DFT results

CuCrCl4 (space group P4/mmm) / r2SCAN with spin-orbit coupling in second variation / orbital magnetic moment of the most magnetic atom (r2SCAN): -0.028 Bohr magnetons
Sr2MnBi2 (space group P-6m2) / r2SCAN with spin-orbit coupling in second variation / orbital magnetic moment of the most magnetic atom (r2SCAN): 0.032 Bohr magnetons